First-principles data

A neutral V_Ta center (site 2 of 2) in ordered Ta2W0.5Mo2.5 (P4/mmm, tetragonal) (40-atom supercell) was studied in r²SCAN, where its average DOS within approximately ±0.4 eV of the Fermi level equals 0.647 states/eV per atom.